Compound  Space group  Method  Remark  Resistivity from phonons at 300 K (in the basal plane) [μΩ cm]  Resistivity from phonons at 300 K (along c) [μΩ cm]  Electron-phonon coupling constant λ  Electrons' mean free path at 300 K [nm]
ordered Zr₀.₇₅Hf₀.₂₅Zn  P4/mmm  GGA-PBEsol  doubtful  29.99  38.35  0.089  17.67